Computed values

| Compound | Symmetry | System | Functional | Remark | Result | experiment |
|---|---|---|---|---|---|---|
| Ga$_{0.75}$In$_{0.25}$N/Al$_{0.9375}$In$_{0.0625}$N interface grown on GaN(0001) | - | - | HSE06 with spin–orbit coupling | this method failed a lab check: barrier for holes | barrier height for holes going from Ga0.75In0.25N to Al0.9375In0.0625N 0.781 eV | - |
| Sc/BP(001) Schottky contact | - | - | r2SCAN with HSE06 band edges | this method failed a lab check: a barrier's change between two contacts on one III–V crystal; this method failed a lab check: a barrier's change between two nitrides or other such compounds on Si or Ge | barrier height Φ$_{Bn}$ 1.00 eV; barrier height Φ$_{Bp}$ 0.947 eV | - |
| Zn0.5Cd0.5S/Si0.09375Ge0.90625 on GaAs(110) | - | - | HSE06 with spin–orbit coupling | - | barrier height for holes going from Zn$_{0.5}$Cd$_{0.5}$S to Si$_{0.09375}$Ge$_{0.90625}$ -2.04 eV; theoretical bandgap of Zn$_{0.5}$Cd$_{0.5}$S 2.54 eV; theoretical bandgap of Si$_{0.09375}$Ge$_{0.90625}$ 0.745 eV | - |
| Ag/Os interface | - | - | r2SCAN | - | interfacial energy 1.76 J/m^2; work of separation W$_{sep}$ 2.37 J/m^2 | - |
| β-Ga1.75Al0.25O3/β-Ga0.75Al1.25O3 interface grown on β-Ga1.75Al0.25O3(001) | - | - | a dielectric-dependent hybrid with spin–orbit coupling | this method failed a lab check: barrier for holes | barrier height for holes going from β-Ga1.75Al0.25O3 to β-Ga0.75Al1.25O3 0.174 eV | - |
| BaSnO$_3$(110)/cubic ZrO$_2$(110) | - | - | r2SCAN+rVV10 with HSE06 band edges | - | barrier height for holes going from BaSnO$_3$ to ZrO$_2$ -0.417 eV; barrier height for electrons going from ZrO$_2$ to BaSnO$_3$ -2.83 eV | - |
| Ti$_5$Zn$_2$GaN$_2$ | P$\bar{6}$m2 | partner: Cu(111) | r2SCAN+rVV10 | - | DFT (r2SCAN+rVV10) work of adhesion to the copper (111) surface 3.80 J/m^2; wetting ratio W$_{ad}$/2γ with Cu(111) (r²SCAN+rVV10) 1.02 | - |
| LiF(100) on a perovskite CaSnO$_3$(010) substrate | - | - | r2SCAN+rVV10 | - | W$_{sep}$ 1.07 J/m^2; shortest nearest-neighbor distance across the interface 1.95 Å; interfacial dipole shift -1.22 eV | - |
| LiBr(100)/SrBi$_2$Ta$_2$O$_9$(100) | - | - | r2SCAN+rVV10 with HSE06 band edges | - | barrier height for holes going from LiBr to SrBi$_2$Ta$_2$O$_9$ 0.779 eV; barrier height for electrons going from SrBi$_2$Ta$_2$O$_9$ to LiBr 3.18 eV | - |
| Sr$_2$CdSiF$_2$ | P6$_3$/mmc | - | r2SCAN | - | density ρ 4.47 g/cc; formation energy ΔE$_{cp}$ relative to the most competing phases 97 meV/atom; crystal binding energy relative to isolated atoms 4.09 eV per atom | - |
| In0.75Ga0.25As0.5625P0.4375/In0.0625Al0.9375As on InP(001) | - | - | HSE06 with spin–orbit coupling | - | barrier height for electrons going from In$_{0.75}$Ga$_{0.25}$As$_{0.5625}$P$_{0.4375}$ to In$_{0.0625}$Al$_{0.9375}$As 0.569 eV; barrier height for holes going from In$_{0.75}$Ga$_{0.25}$As$_{0.5625}$P$_{0.4375}$ to In$_{0.0625}$Al$_{0.9375}$As 0.197 eV; theoretical bandgap of In$_{0.75}$Ga$_{0.25}$As$_{0.5625}$P$_{0.4375}$ 0.894 eV; theoretical bandgap of In$_{0.0625}$Al$_{0.9375}$As 1.66 eV | - |
| YB$_3$ | Amm2 | - | r2SCAN | - | ΔE$_f$ -0.6 eV per atom | - |
| SrS(100) on a NiO(100) substrate | - | - | r2SCAN+rVV10 | - | W$_{sep}$ 0.765 J/m^2; shortest nearest-neighbor distance across the interface 2.62 Å; interfacial dipole shift -1.02 eV | - |
| TiRh3IrAl | P4/mmm | - | r2SCAN | - | theoretical E$_g$ 0.0 eV | - |
| Au/a-HfO$_2$ | - | - | r2SCAN | a learned potential made the glass; this method failed a lab check: effective work function on HfO₂ | effective work function (EWF) 4.92 eV | - |
| HfTa$_2$ | I4/mmm | partner: MgO(001) | a learned potential, on a structure that it relaxed and DFT didn't | - | W$_{ad}$ on MgO(001) (MLIP energies and relaxed geometry, no DFT relaxation) 0.61 J/m^2; wetting ratio with MgO(001) from a machine-learned potential (structure relaxed with that potential, not with DFT) 0.14 | - |
| MgF$_2$(100)/La$_2$Zr$_2$O$_7$(110) | - | - | r2SCAN+rVV10 with HSE06 band edges | - | barrier height for holes going from MgF$_2$ to La$_2$Zr$_2$O$_7$ -3.78 eV; barrier height for electrons going from La$_2$Zr$_2$O$_7$ to MgF$_2$ 0.303 eV | - |
| Ti(0001) on a 4H SiC(10$\bar{1}$0) substrate | - | - | r2SCAN+rVV10 | this method failed a lab check: work of separation | W$_{sep}$ 4.69 J/m^2 | - |
| ScN(100) on an AlInP$_2$(112) [zincblende (110)] substrate | - | - | r2SCAN+rVV10 | - | W$_{sep}$ 0.707 J/m^2; shortest nearest-neighbor distance across the interface 1.95 Å; interfacial dipole shift -1.81 eV | - |
| Ge/GaSb$_{0.5625}$As$_{0.4375}$ interface grown on In$_{0.25}$Al$_{0.125}$Ga$_{0.625}$As(110) | - | - | HSE06 with spin–orbit coupling | this method failed a lab check: barrier for electrons | barrier height for electrons going from Ge to GaSb0.5625As0.4375 0.372 eV | - |
| cubic CdSe(110) on a GaSb(110) substrate | - | - | r2SCAN+rVV10 | - | W$_{sep}$ 1.11 J/m^2; shortest nearest-neighbor distance across the interface 2.49 Å; interfacial dipole shift 0.188 eV | - |
| I-4 Zr3Te(100) on F-43m BeSe(100) | - | - | r2SCAN+rVV10 with HSE06 band edges | this method failed a lab check: a barrier's change between two metals on one substrate | barrier height Φ$_{Bn}$ 1.38 eV; barrier height Φ$_{Bp}$ 1.95 eV | - |
| IrO$_2$(100) on a monoclinic Ga$_2$O$_3$(100) substrate | - | - | r2SCAN+rVV10 | - | shortest nearest-neighbor distance across the interface 1.86 Å; interfacial dipole shift 0.933 eV | - |
| Cu2GaAlS4 | I-42m | - | PBEsol | - | theoretical minimum vertical gap between the valence and conduction bands 0.89 eV | - |
| Ni(001) bonded to MgO(001) | - | - | r2SCAN+rVV10 | this method failed a lab check: a work of adhesion's change between two substrates | W$_{sep}$ 1.06 J/m^2; W$_{adh}$ (upper limit 2 × metal surface energy) 1.06 J/m^2; wetting angle θ 130 degrees | Ni on MgO: work of adhesion 0.788 J/m² (liquid metal, sessile drop) |
| ScGe$_2$(021) on top of cubic ZnS(110), coincidence cell 2 | - | - | r2SCAN+rVV10 with HSE06 band edges | this method failed a lab check: a barrier's change between two metals on one substrate | barrier height Φ$_{Bn}$ 1.06 eV; barrier height Φ$_{Bp}$ 2.34 eV | - |
| rock-salt scandium arsenide | - | - | r2SCAN+rVV10 | - | density ρ 4.90 g/cc; formation energy ΔE$_{cp}$ relative to the most competing phases -405 meV/atom; crystal binding energy relative to isolated atoms 5.25 eV per atom; electronic density of states at the Fermi level N(E$_F$) 0.11 per eV per atom | cohesive energy 945 kJ/mol (heats of formation) |
| I4/mmm Y2BiO2(001) on Pm-3m SrTiO3(100) | - | - | r2SCAN+rVV10 | - | shortest nearest-neighbor distance across the interface 2.58 Å; interfacial dipole shift 0.177 eV | - |
| LiCuS | P63/mmc | - | r2SCAN | - | density ρ 3.84 g/cc; formation energy ΔE$_{cp}$ relative to the most competing phases 71 meV/atom; crystal binding energy relative to isolated atoms 3.60 eV per atom | - |
| NaCl(110) on a BaPdS$_2$(010) substrate, coincidence cell 2 | - | - | r2SCAN+rVV10 | - | W$_{sep}$ 0.688 J/m^2; shortest nearest-neighbor distance across the interface 2.80 Å; interfacial dipole shift 0.745 eV | - |
| P4/mmm FePt(100) on R-3c LaAlO3(10-14) | - | - | r2SCAN+rVV10 | this method failed a lab check: work of separation | W$_{sep}$ 1.64 J/m^2 | - |
| NaCuTa2O6 | P42/nmc | (001) surface | r2SCAN | - | E$_{surf}$ 1.3 J/m^2 | - |